When SnSi3 in P3m1 is calculated with DFT-PBE, the lattice constant a is 4.054 Å and the lattice constant c is 6.728 Å.